Calculations on SnWO4 (Pnna) with r²SCAN+rVV10 yield a density of 7.49 g/cm³, an energy above competing phases of 4 meV/atom and a cohesive energy of 5.94 eV/atom.